Computed values

| compound | system | method | remark | infrared intensity (per cell, field normal to the surface) [km/mol] |
|---|---|---|---|---|
| Q³ α-cristobalite SiO₂(101) surface (4.9 SiOH nm⁻²) | band of the torsion of OH bonded to Si (one mode per cell) at the reacting site after the step O-HfCl3* + MeNH2 → O-HfCl2(NHMe)* + HCl (earlier: HfCl4 binds at O-H and loses Cl as HCl), slab model with a cell area of 1.6 nm² | PBEsol | not checked against measurements; another conformer than in r2SCAN+rVV10; the product may have lower forms | 1.0 |